DFT results

SiSn [Imm2, no. 44] by PBEsol (remark: without LO-TO splitting) -> highest Γ-point phonon frequency 427 1/cm
VWC [I-4m2, no. 119] by PET-OMAD-S (machine-learned potential) (remark: without LO-TO splitting) -> highest Γ-point phonon frequency 830 1/cm